Computed values

RPBE predicts that Pt2Ge (I4/mmm) (remark: +0.94 eV on another face) has a RPBE-calculated ΔE_ads(H) − ΔE_ads(CO) of 0.50 eV.